Calculated properties

Sn4AgSb5 (I4/mmm, #139), (1 0 0)-oriented surface, 8.5 Å film by DFT-r2SCAN → work function Φ 4.57 eV
LaScP (I4/mmm), (100) surface, 8.3 Å film by r²SCAN+SOC → work function Φ 2.98 eV
Ni2RuW (I4/mmm, #139), (1 0 0)-oriented surface, 3.6 Å film by DFT-PBEsol → work function Φ 4.80 eV
ZnPt7Si2 (I4/mmm, #139), (1 0 0)-oriented surface, 5.9 Å film by DFT-r2SCAN → work function Φ 5.11 eV
TaRh4Al5 (P4/mmm), (110) surface, 6.2 Å film by DFT-r2SCAN → work function Φ 4.65 eV
Sn6AuNi (R-3, #148), (10-10)-oriented surface, 5.5 Å film by DFT-PBEsol → work function Φ 4.24 eV
HfTaNiSi2 (C2/m), (010) surface, 3.8 Å film by DFT (LDA) → work function Φ 4.40 eV
ZnAg4Pd5 (P4/mmm, #123), (1 1 0)-oriented surface, 8.0 Å film by DFT-r2SCAN → work function Φ 4.66 eV
Ni5AsTe2 (I4/mmm, #139), free-standing 2D crystal, 3 layers by rVV10 → work function Φ 4.28 eV
Mo2WTa3 (P4/mmm, #123), (1 0 1)-oriented surface, 6.1 Å film by DFT-PBEsol → work function Φ 3.94 eV
AuBa2N2 (C2/c, #15), (0 1 0)-oriented surface, 6.4 Å film by DFT-r2SCAN → work function Φ 1.88 eV
Sc2SbTe (P4/mmm, #123), (1 1 0)-oriented surface, 8.7 Å film by DFT-PBEsol → work function Φ 3.59 eV
PdMoTiHf (P4mm, #99), (1 1 0)-oriented surface, 4.6 Å film by DFT-r2SCAN → work function Φ 4.21 eV
Zn3AuSr (I4mm, #107), (1 0 0)-oriented surface, 8.5 Å film by HISS → work function Φ 3.36 eV
BiMoTi4 (C2/m, #12), (0 1 0)-oriented surface, 5.1 Å film by DFT-HSE06 → work function Φ 3.48 eV
Ni2Co3Fe (P3m1, #156), (11-20)-oriented surface, 4.9 Å film by DFT-PBEsol → work function Φ 4.47 eV